{"compound": "interstitial S solute at the asymmetric 52.2° Σ75 (3 -4 0)/(2 -11 10) boundary in fcc Cu", "system": "position 21 in the MLIP stability order of 62 sites (most stable = 1), coverage of 1.04 solute atoms per nm²", "method": "DFT (r2SCAN)", "remark": "not checked against measurements; the solute changed the boundary's structure", "binding energy relative to the solute's most stable bulk Cu site, negative when bound [eV]": -0.55}
{"compound": "activated complex through which SiHCl3 and BH3 exchange ligands in the gas phase to form SiH2Cl2 and BH2Cl", "system": "singlet pathway", "method": "ωB97X-D3(BJ)", "magnitude of ν_imag [cm^-1]": 198, "length of the extra silicon-boron bond connecting the two reaction partners [Å]": 2.25, "Mayer bond order of the additional Si–B bond between the two reactants": 0.30, "net charge of the first reactant fragment from Hirshfeld population analysis [e]": 0.11}